First-principles data

cubic Ba3Y (Fm-3m) was studied in PET-OMat-S (machine-learned potential), where its volume equals 52.6 Å³/atom.

monoclinic ordered Ba0.5Sr0.5Sn2As2 (P2/m) (lattice parameters set to BaSrGe4As4 values) was studied in r2SCAN+rVV10, where its computed band gap equals 0.00 eV.

Within HSE06+D3(BJ), monoclinic ordered In0.5Ga0.5S0.75Se0.25 (Cm) (+3% biaxial strain parallel to (100)) is found to have a volume of 24.8 Å³/atom.

rhombohedral ZrSn3S6Se2 (R-3m) was studied in DFT (LDA) (remark: doubtful: it includes the strain energy of another functional's geometry), where its heat of formation equals -0.68 eV atom⁻¹.

Within PET-OMAD-S (machine-learned potential), hexagonal InScAu2Si2 (P-6m2) is found to have an incompressibility of 99 GPa.

Within SevenNet-0 (machine-learned potential), orthorhombic chromium diarsenide (Pnnm) (remark: not the ground state; doubtful: it relaxed to a cell whose proportions differ from the given one's by over 8%) is found to have an isotropic shear modulus μ (Hill approximation) of 40.61 GPa, an aggregate Young's modulus Y (VRH) of 110.1 GPa, a Hill-averaged Poisson ratio of 0.355, a vL (polycrystal) of 5.228 km s⁻¹, a transverse acoustic velocity vT in polycrystalline form of 2.476 km s⁻¹ and a θD^el of 323.4 K.

ZrMo2O8 (C2/m) was studied in r2SCAN+rVV10, where its computed minimum direct band gap equals 3.467 eV.

Within vdW-DF-C09, hexagonal AsTeBr (P63mc) (lattice parameters set to AsSeBr values) is found to have a computed minimum direct band gap of 0.903 eV.